DFT results

Within rVV10, CrAlSe3 in P21/m (remark: doubtful) is found to have a directionally averaged hole effective mass (harmonic mean) of 0.953 m_e. Cs₂KCrBr₆ in Fm3̄m was studied in GGA-PBEsol, where its directionally averaged hole effective mass (harmonic mean) equals 4.372 m_e, its VRH shear modulus G equals 7.56 GPa, its Young's modulus (Voigt–Reuss–Hill average) equals 19.79 GPa, its elastic constant C11 equals 40.21 GPa, its elastic constant C12 equals 5.77 GPa and its elastic constant C44 equals 4.03 GPa. Ge₂SSe in P2₁/c was studied in LDA, where its directionally averaged hole effective mass (harmonic mean) equals 0.407 m_e. MgHgZn₂Te₄ in P3m1 was studied in LDA (remark: doubtful: the gap is so narrow that the bands may be inverted), where its directionally averaged hole effective mass (harmonic mean) equals 0.105 m_e. Mg₆STe₅ in C2/m was studied in GLLB-SC (remark: doubtful), where its directionally averaged hole effective mass (harmonic mean) equals 0.575 m_e. Within GGA-PBEsol, HfTiSe₄ in Pc (remark: doubtful: the gap is so narrow that the bands may be inverted) is found to have a directionally averaged hole effective mass (harmonic mean) of 0.341 m_e. Within MVS, Mn₂Ta₂O₇ in C2/m (remark: not the ground state; doubtful) is found to have a directionally averaged hole effective mass (harmonic mean) of 1.946 m_e. Ba₂Pb₂HfZr₃O₁₂ in P4̄m2 was studied in MS1 (remark: doubtful), where its directionally averaged hole effective mass (harmonic mean) equals 1.599 m_e.